ordered Zr0.25Ti0.75Si2 (Amm2, No. 38) (uniaxially strained by -0.75% along [100]) was studied in PET-MAD-S 1.6 (machine-learned potential), where its atomic volume equals 14.7 Å^3/atom.

ordered Sn1.5Ge1.5N4 (Pm, No. 6) (biaxially strained by +1.5% in the (001) plane) was studied in PBEsol, where its CBM effective mass equals 0.15 m_0.

Within r2SCAN, InGa2AlO6 (R3, No. 146) is found to have a computed smallest valence-to-conduction band gap at the same k-point of 3.442 eV.

LiNi3F7 (C2/c, No. 15) was studied in r2SCAN, where its total magnetic moment per atom equals 0.00 μ_B/atom.